Computed values

crystal	space group	functional	elastic constant C44 [GPa]	highest zone-centre vibration of the computed cell [cm⁻¹]	Poisson's ratio (Hill average)	longitudinal speed of sound in a polycrystal [km/s]	transverse speed of sound in a polycrystal [km/s]	elastic Debye temperature [K]
Mn2P	I4/mcm	MACE-MPA-0 (machine-learned potential)	52.20	304.4	0.314	6.045	3.145	472.1